First-principles data

Task: estimate the DD-r²SCAN result for the Cu_Hf defect in monoclinic hafnium dioxide [P2_1/c] (spin-polarized, total moment 1 μB at charge state -2 and 0 μB at charge state -3).
Answer: configuration coordinate displacement ΔQ for the -2/-3 transition 2.38 amu^½ Å and largest shift in atomic position between the relaxed -2 and -3 charge states 0.25 Å

Task: estimate the DD-r²SCAN result for the Se_N defect in beta-trisilicon tetranitride [P6_3/m] (at the N site with 3 Si neighbors (average distance 1.74 Å), spin moment 0 μB in the -1 charge state and 1 μB in the -2 charge state, with the -1 charge state in a metastable structure) (remark: it has rearranged away from the named sites; one charge is never the lowest (negative U)).
Answer: configuration coordinate displacement ΔQ for the -1/-2 transition 4.32 amu^½ Å and largest shift in atomic position between the relaxed -1 and -2 charge states 0.41 Å